Simulation summary

PBEsol predicts that HfSc5Ru4Ga2 (I4/mmm) has a longitudinal sound velocity v_l (polycrystalline) of 5.363 km/s, a polycrystalline shear wave velocity of 2.958 km/s and a θ_D^el of 383.5 K.